Relaxed structures from a DFT study of HCHO adsorbed on Al-terminated NiAl(100)

They can include metastable forms and reference structures, such as a clean host or a free molecule. Learned potentials proposed many of the starting structures, and made any amorphous part.

A slab (Al48CH2Ni36O), relaxed in rev-vdW-DF2 with the first 48 atoms held:
88
Lattice="10.3862 0 0 -3.9947 9.5872 0 0 0 25" pbc="T T F"
Al 1.997 0.4 6
Al 5.992 1.198 6
Al -0.399 1.997 6
Al 3.595 2.796 6
Al 7.59 3.595 6
Al 1.198 4.394 6
Al 5.193 5.193 6
Al -1.198 5.992 6
Al 2.796 6.791 6
Al 6.791 7.59 6
Al 0.399 8.389 6
Al 4.394 9.188 6
Ni 0 0 7.44
Ni 3.995 0.799 7.44
Ni 7.989 1.598 7.44
Ni 1.598 2.397 7.44
Ni 5.593 3.196 7.44
Ni -0.799 3.995 7.44
Ni 3.196 4.794 7.44
Ni 7.19 5.593 7.44
Ni 0.799 6.392 7.44
Ni 4.794 7.19 7.44
Ni -1.598 7.989 7.44
Ni 2.397 8.788 7.44
Al 1.997 0.4 8.881
Al 5.992 1.198 8.881
Al -0.399 1.997 8.881
Al 3.595 2.796 8.881
Al 7.59 3.595 8.881
Al 1.198 4.394 8.881
Al 5.193 5.193 8.881
Al -1.198 5.992 8.881
Al 2.796 6.791 8.881
Al 6.791 7.59 8.881
Al 0.399 8.389 8.881
Al 4.394 9.188 8.881
Ni 0 0 10.321
Ni 3.995 0.799 10.321
Ni 7.989 1.598 10.321
Ni 1.598 2.397 10.321
Ni 5.593 3.196 10.321
Ni -0.799 3.995 10.321
Ni 3.196 4.794 10.321
Ni 7.19 5.593 10.321
Ni 0.799 6.392 10.321
Ni 4.794 7.19 10.321
Ni -1.598 7.989 10.321
Ni 2.397 8.788 10.321
Al 5.982 1.199 11.747
Al -0.369 2.002 11.739
Al 1.993 0.39 11.775
Al 3.606 2.813 11.752
Al 7.587 3.611 11.769
Al 1.16 4.401 11.761
Al 5.2 5.227 11.805
Al -1.233 5.973 11.797
Al 2.8 6.82 11.78
Al 6.793 7.544 11.815
Al 0.413 8.401 11.776
Al 4.414 9.139 11.772
Ni 8.034 1.56 13.052
Ni 1.655 2.426 13.177
Ni 5.591 3.194 13.221
Ni 3.14 4.843 13.175
Ni 0.765 6.391 13.217
Ni -1.554 8.005 13.232
Ni 3.978 0.843 13.281
Ni 2.446 8.857 13.284
Ni 6.376 9.521 13.29
Ni -0.88 3.978 13.372
Ni 4.782 7.224 13.432
Ni 7.171 5.448 13.454
Al -0.305 1.975 14.494
Al 1.996 0.412 14.621
Al 5.946 1.221 14.582
Al 3.569 2.862 14.622
Al 1.192 4.396 14.597
Al -1.191 6.018 14.648
Al 2.731 6.808 14.619
Al 6.848 7.553 14.643
Al 0.429 8.4 14.62
Al 7.559 3.344 14.698
Al 5.102 5.142 14.655
Al 4.39 9.296 14.754
O 6.986 1.953 15.959
C 7.879 0.845 16.435
H 8.728 1.311 16.963
H 7.291 0.295 17.189

A slab (Al48CH2Ni36O), relaxed in rev-vdW-DF2 with the first 48 atoms held:
88
Lattice="10.3862 0 0 -3.9947 9.5872 0 0 0 25" pbc="T T F"
Al 1.997 0.4 6
Al 5.992 1.198 6
Al -0.399 1.997 6
Al 3.595 2.796 6
Al 7.59 3.595 6
Al 1.198 4.394 6
Al 5.193 5.193 6
Al -1.198 5.992 6
Al 2.796 6.791 6
Al 6.791 7.59 6
Al 0.399 8.389 6
Al 4.394 9.188 6
Ni 0 0 7.44
Ni 3.995 0.799 7.44
Ni 7.989 1.598 7.44
Ni 1.598 2.397 7.44
Ni 5.593 3.196 7.44
Ni -0.799 3.995 7.44
Ni 3.196 4.794 7.44
Ni 7.19 5.593 7.44
Ni 0.799 6.392 7.44
Ni 4.794 7.19 7.44
Ni -1.598 7.989 7.44
Ni 2.397 8.788 7.44
Al 1.997 0.4 8.881
Al 5.992 1.198 8.881
Al -0.399 1.997 8.881
Al 3.595 2.796 8.881
Al 7.59 3.595 8.881
Al 1.198 4.394 8.881
Al 5.193 5.193 8.881
Al -1.198 5.992 8.881
Al 2.796 6.791 8.881
Al 6.791 7.59 8.881
Al 0.399 8.389 8.881
Al 4.394 9.188 8.881
Ni 0 0 10.321
Ni 3.995 0.799 10.321
Ni 7.989 1.598 10.321
Ni 1.598 2.397 10.321
Ni 5.593 3.196 10.321
Ni -0.799 3.995 10.321
Ni 3.196 4.794 10.321
Ni 7.19 5.593 10.321
Ni 0.799 6.392 10.321
Ni 4.794 7.19 10.321
Ni -1.598 7.989 10.321
Ni 2.397 8.788 10.321
Al 1.996 0.398 11.767
Al 5.997 1.188 11.777
Al -0.401 2.005 11.779
Al 3.595 2.796 11.771
Al 7.559 3.584 11.771
Al 1.187 4.395 11.777
Al 5.18 5.174 11.771
Al -1.202 6.026 11.77
Al 2.798 6.758 11.771
Al 6.805 7.611 11.772
Al 0.407 8.391 11.779
Al 4.427 9.198 11.77
Ni 3.955 0.829 13.243
Ni 1.64 2.373 13.24
Ni -0.888 4.054 13.212
Ni 7.165 5.605 13.201
Ni 4.815 7.172 13.202
Ni 2.487 8.729 13.212
Ni 0.063 0.041 13.324
Ni 7.992 1.597 13.281
Ni 5.529 3.155 13.304
Ni 3.183 4.718 13.306
Ni 0.797 6.394 13.281
Ni -1.584 8.063 13.325
Al 5.992 1.128 14.585
Al -0.397 2.076 14.589
Al 7.537 3.606 14.61
Al 1.133 4.368 14.584
Al 5.2 5.202 14.614
Al -1.23 6.031 14.611
Al 2.827 6.746 14.61
Al 6.778 7.57 14.608
Al 0.472 8.422 14.589
Al 4.443 9.174 14.61
Al 2.004 0.409 14.75
Al 3.594 2.795 14.802
O 2.3 0.863 16.416
C 3.094 2.041 16.636
H 3.989 1.769 17.227
H 2.514 2.762 17.244
